Crystal & Symmetry & Theory & Cutoff MFP giving half of the total lattice thermal conductivity at 300 K by the BTE with the r2SCAN meta-GGA [nm] & 4ph scattering rate Γ_4ph normalised by the total rate for heat-carrying modes at 300 K (BTE with r2SCAN force constants) [%] & κL(isotopically pure)/κL(natural) − 1 (r2SCAN, 300 K) [%] \\
\hline
monoclinic CrP2O7 & P21 & r2SCAN meta-GGA & 19.8 & 18.9 & 0.1 \\